Calculated properties

BaRh₂F₁₂ (P1̄, no. 2) / r2SCAN+D3(BJ) / maximum spin magnetic moment on a single atom: 1.056 μB
Ba₂Sn₃S₈ (C2/m, no. 12), Br substituting for S (Br_S) (site 2 of 3), 1-in-16 replacement / GGA-PBEsol / substitutional energy: -0.43 eV
YCuOSe (P4/nmm, no. 129), (100) facet, d_slab = 5.8 Å / GGA-PBEsol / ionisation energy: 3.40 eV
D022 niobium trialuminide (I4/mmm, no. 139), Sc substituting for Al (Sc_Al) (site 2 of 2), 1-in-27 replacement / PET-OMAD-S (machine-learned potential) / substitutional energy: 0.92 eV